Calculated properties

gas-phase reaction AlMe2(OPh) → AlMe2 + OPh by a collision-limit estimate on ωB97M-V//PBE0-D3(BJ) (remark: not checked against measurements) → log10 of an upper bound on the high-pressure rate constant in s⁻¹ (200 °C) -29.1, log10 of an upper bound on the high-pressure rate constant in s⁻¹ (300 °C) -20.7, log10 of an upper bound on the high-pressure rate constant in s⁻¹ (400 °C) -14.8
the gas-phase reaction SiH3(OCH2CF3) → SiH3 + OCH2CF3 by a collision-limit estimate on PBE0-D3(BJ) (remark: not checked against measurements) → log10 of an upper bound on the high-pressure rate constant in s⁻¹ (200 °C) -29.3, log10 of an upper bound on the high-pressure rate constant in s⁻¹ (300 °C) -20.9, log10 of an upper bound on the high-pressure rate constant in s⁻¹ (400 °C) -15.0
the gas-phase reaction Zn(NEtMe)2 → Zn(NEtMe) + NEtMe by a collision-limit estimate on r2SCAN-D4//PBE0-D3(BJ) (remark: not checked against measurements) → log10 of an upper bound on the high-pressure rate constant in s⁻¹ (200 °C) -9.7, log10 of an upper bound on the high-pressure rate constant in s⁻¹ (300 °C) -4.5, log10 of an upper bound on the high-pressure rate constant in s⁻¹ (400 °C) -0.7
gas-phase reaction Cu(nacnac)(C2Me2) → Cu(nacnac) + butyne, C2Me2: 2-butyne, butyne: 2-butyne, nacnac: N,N'-dimethyl-2,4-pentanediiminato by a collision-limit estimate on PBE0-D3(BJ) (remark: not checked against measurements) → log10 of an upper bound on the high-pressure rate constant in s⁻¹ (200 °C) 5.1, log10 of an upper bound on the high-pressure rate constant in s⁻¹ (300 °C) 7.5, log10 of an upper bound on the high-pressure rate constant in s⁻¹ (400 °C) 9.1
gas-phase reaction BiMeCl2 → BiCl2 + Me by a collision-limit estimate on r2SCAN-D4//PBE0-D3(BJ) (remark: not checked against measurements) → log10 of an upper bound on the high-pressure rate constant in s⁻¹ (200 °C) -3.4, log10 of an upper bound on the high-pressure rate constant in s⁻¹ (300 °C) 0.3, log10 of an upper bound on the high-pressure rate constant in s⁻¹ (400 °C) 2.9
gas-phase reaction Ag(dmamp) → Ag + dmamp, dmamp: 1-dimethylamino-2-methyl-2-propoxo by a collision-limit estimate on ωB97M-V//PBE0-D3(BJ) (remark: not checked against measurements) → log10 of an upper bound on the high-pressure rate constant in s⁻¹ (200 °C) -7.7, log10 of an upper bound on the high-pressure rate constant in s⁻¹ (300 °C) -3.4, log10 of an upper bound on the high-pressure rate constant in s⁻¹ (400 °C) -0.3
gas-phase reaction ScI → Sc + I by a collision-limit estimate on ωB97M(2)//PBE0-D3(BJ) (remark: not checked against measurements; a ground state's spin is unsure) → log10 of an upper bound on the high-pressure rate constant in s⁻¹ (200 °C) -15.5, log10 of an upper bound on the high-pressure rate constant in s⁻¹ (300 °C) -10.2, log10 of an upper bound on the high-pressure rate constant in s⁻¹ (400 °C) -6.4
the gas-phase reaction IrCl4 → IrCl3 + Cl by a collision-limit estimate on CCSD(T)//PBE0-D3(BJ) (remark: not checked against measurements; a ground state's spin is unsure; a large T1 diagnostic; the program warned about an electronic state) → log10 of an upper bound on the high-pressure rate constant in s⁻¹ (200 °C) -8.4, log10 of an upper bound on the high-pressure rate constant in s⁻¹ (300 °C) -4.0, log10 of an upper bound on the high-pressure rate constant in s⁻¹ (400 °C) -0.9